Calculated properties

Q: What does r2SCAN give for tetragonal BaRhIrSi2 [I-4m2] (remark: doubtful)?
A: The lattice parameter c is 12.14 angstrom.

Q: What does r2SCAN give for hexagonal Pd2Sn3 [P63/mmc] (-3% biaxial strain in the (10-10) plane)?
A: The lattice parameter c is 12.73 angstrom, the mass density is 8.978 g cm⁻³, the avg. NN distance rNN is 2.716 angstrom, the minimum distance from Sn to its nearest neighbors is 2.683 angstrom, the distance from Sn to its farthest first-shell neighbor is 3.553 angstrom and the lattice strain perpendicular to the (10-10) planes is 3.951 %.

Q: What does HSE06 give for Ba2LaTaO6 [R-3] (-1% biaxial strain in the (11-20) plane)?
A: The lattice parameter c is 14.64 angstrom, the mass density is 7.207 g cm⁻³ and the avg. NN distance rNN is 2.173 angstrom.

Task: estimate the r2SCAN result for tetragonal Ti3Pt4 [I4/mmm] (remark: doubtful: two programs disagree under PBEsol).
Answer: lattice parameter c 19.91 angstrom